Calculated properties

LDA predicts that gold at the palladium position in La2Pd2O5 (No. 84) (1 in 8) has a net spin moment of the cell of 0.967 μB and a largest spin moment on one atom of 0.337 μB.

PBEsol gives Ag6Cd2HgSn3S6Se6 (No. 1) an energy of mixing from Ag2HgSnS2Se2 and Ag2CdSnS2Se2 in the P1 structure of -0.166 meV/atom.

r2SCAN gives the (110) surface of VMnRuCo (F-43m) (8.2 Å film) (remark: doubtful) a net magnetic moment of 1.07 μB/atom.

HSE06 predicts that HfPtGa6 (R-3m) has a bulk modulus of 96 GPa.

r2SCAN gives the (10-11) surface of Ir3Zn2 (R-3m) (4.7 Å film) a density of states within about 0.2 eV of the Fermi level of 1.248 states/eV per atom.

r2SCAN predicts that YScTa2Ir4P4 (No. 6) has a formation energy of -0.88 eV/atom.

r2SCAN+rVV10 predicts that iodine at the chlorine position in a sheet of TlOCl (1 in 8) (remark: doubtful) has an electron affinity of 6.01 eV.

HISS predicts that the (10-10) surface of BaMg2FeH8 (No. 164) (11.7 Å film) (remark: doubtful: it includes the strain energy of another functional's geometry) has a surface energy of 0.48 J/m2.

HSE06 predicts that the (100) surface of Ca2HfO4 (No. 55) (11.4 Å film) has a computed band gap of 3.65 eV.

HSE06 predicts that antimony at the copper position in 2H-YCuO2 (1 in 8) (remark: doubtful: it includes the strain energy of another functional's geometry) has a substitution energy of 2.30 eV.

PBEsol predicts that a neutral Ge vacancy (next to 5 Ge, 1 Hf, 1 Ti and 3 W) in HfTiWGe6 (P2) (36-atom cell) has a density of states within about 0.4 eV of the Fermi level of 0.381 states/eV per atom.

SevenNet-l3i5 (machine-learned potential) gives the (11-20) surface of ZnReF6 (No. 148) (10.3 Å film) a surface energy of 0.54 J/m2.